DFT results

At the r2SCAN+U level, Fe$_{2}$Rb$_{4}$O$_{5}$ in C2/c shows a Rb 4p orbital occupancy per atom of 6.0, a normalized first moment of the occupied Rb 4p projected density of states about the VBM of -10.34 eV, a Fe 3d orbital occupancy per atom of 5.8, a normalized first moment of the occupied Fe 3d projected density of states about the VBM of -4.66 eV, an O 2p orbital occupancy per atom of 5.3 and a normalized first moment of the occupied O 2p projected density of states about the VBM of -1.77 eV.
According to r2SCAN+U+rVV10, CsCr2Cl6 in P-31m has a Cs 5p orbital occupancy per atom of 6.0, a normalized first moment of the occupied Cs 5p projected density of states about the VBM of -8.68 eV, a Cr 3d orbital occupancy per atom of 4.5, a normalized first moment of the occupied Cr 3d projected density of states about the VBM of -3.44 eV, a Cl 3p orbital occupancy per atom of 5.5 and a normalized first moment of the occupied Cl 3p projected density of states about the VBM of -4.24 eV.
According to r²SCAN, TaTi$_{2}$Sc$_{3}$N$_{6}$ in C2/m has a N 2p orbital occupancy per atom of 4.2 and a mean energy of the filled nitrogen 2p states measured from the Fermi level of -5.09 eV.
At the r2SCAN+rVV10 level, C21H14N2O in P21 shows a N 2p orbital occupancy per atom of 3.6 and a normalized first moment of the occupied N 2p projected density of states about the VBM of -6.09 eV.